First-principles data

formula	system	functional	result
first transition state in the aqueous oxidation of the Ga-As bond of Ga(OH)2(H2O)-AsH2 (a cluster model of GaAs) by H2O2	4 further explicit waters, etchant at 1 mol/L, multistep oxidation; at this point: As-O forms, O-O breaks and 2 H transfers	B3LYP-D4/C-PCM	Ga-As distance (bond to the leaving group) 2.430 Å; magnitude of the imaginary frequency 542 cm-1
first Ga-As hydrolysis transition state (GaAs cluster model Ga(OH)2(H2O)-AsH2, aqueous)	no further explicit waters, etchant at 1 mol/L, hydrolysis; at this point: 2 H transfers	B3LYP-D4/C-PCM	Ga-As distance (bond to the leaving group) 2.456 Å; magnitude of the imaginary frequency 1237 cm-1
first transition state in the aqueous oxidation of the Ga-As bond of Ga(OH)2(H2O)-AsH2 (a cluster model of GaAs) by HO2⁻	3 further explicit waters, etchant at 1 mol/L, multistep oxidation; at this point: As-O forms, O-O breaks and 2 H transfers	B3LYP-D4/C-PCM	Ga-As distance (bond to the leaving group) 2.457 Å; magnitude of the imaginary frequency 542 cm-1
first intermediate in HBr-induced Ga–As bond rupture in water for a GaCl2(H2O)–AsH2 cluster representing GaAs	3 further explicit waters, etchant at 1 mol/L, its parts already together, a path on which the metal first binds the new group; at this point: with the bond whole and no new group other than water on the metal	B3LYP-D4/C-PCM	Ga-As distance (bond to the leaving group) 2.452 Å
the second transition state in the aqueous cleavage of the Ga-As bond of GaCl2(H2O)-AsH2 (a cluster model of GaAs) by H3PO4	3 further explicit waters, etchant at 1 mol/L, a path on which the metal first binds the new group; at this point: 2 H transfers	B3LYP-D4/C-PCM	Ga-As distance (bond to the leaving group) 2.432 Å; magnitude of the imaginary frequency 977 cm-1
reaction intermediate for Ga–As bond cleavage by OH⁻ in the GaAs cluster model Ga(OH)2(H2O)-AsH2 in aqueous solution	no further explicit waters, etchant at 1 mol/L, hydrolysis; at this point: with the bond broken and no new group other than water on the metal	B3LYP-D4/C-PCM	Ga-As distance (bond to the leaving group) 4.000 Å
intermediate in the aqueous cleavage of the Ga-As bond of Ga(OH)2(H2O)-AsH2 (a cluster model of GaAs) by acid hydrolysis with H3O⁺	2 further explicit waters, etchant at 1 mol/L, hydrolysis; at this point: with the bond whole and no new group other than water on the metal	B3LYP-D4/C-PCM	Ga-As distance (bond to the leaving group) 2.480 Å
second intermediate in the aqueous oxidation of the Ga-As bond of Ga(OH)2(H2O)-AsH2 (a cluster model of GaAs) by Br2	3 further explicit waters, etchant at 1 mol/L, multistep oxidation; at this point: with the bond whole and no new group other than water on the metal after the oxidant has split	B3LYP-D4/C-PCM	Ga-As distance (bond to the leaving group) 2.520 Å